Simulation summary

formula	symmetry	case	method	remark	result
WV₆O₁₂	R3̄, No. 148	point defect v_O× (4-fold site), 38-atom host supercell	r2SCAN	-	mean outward shift of the defect site's first shell of neighbours -0.034 Å; largest shift of a host atom 0.248 Å
AgTeSe₄	P2/c, No. 13	(110) surface, 4.0 Å thick film	WC	-	work function 4.90 eV
Ga₅Zn₂Ag₄	C2/m, No. 12	-	PBEsol	-	volume 16.3 Å³/atom
NiRh₅Ir₄	P4/mmm, No. 123	-	HSE06	-	theoretical band gap 0.00 eV
quaternary Heusler CoFeCrGe	-	-	PBEsol	without LO-TO splitting	highest zone-center phonon 259 cm-1
SnPdAuAg	P3m1, No. 156	(112̄0) surface, 4.6 Å thick film	HSE03	-	theoretical band gap 0.00 eV
Ni₂Mo	P6/mmm, No. 191	point defect Pt_Ni, substituted fraction x = 1/24	PBEsol	-	density of states within about 0.4 eV of the Fermi level 1.115 states/eV per atom
AlFe₅Si₄	P4/mmm, No. 123	(101) surface, 5.4 Å thick film	r2SCAN	-	surface energy 2.62 J/m2